Simulation summary

r²SCAN+rVV10//rev-vdW-DF2 predicts that HCHO adsorbed on Ru(0001) precovered with 1.9 (EtCp) per nm² (1.59 nm² cell) (remark: the same calculation in rev-vdW-DF2 missed its lab check on clean surfaces; the clean surface's cell may differ in width) has a change in adsorption energy from the clean surface (positive if weaker) of 0.12 eV.